Q: What does PET-OMAD-S (machine-learned potential) give for In6AlSb7 (I-4m2)?
A: The bulk modulus is 45 GPa.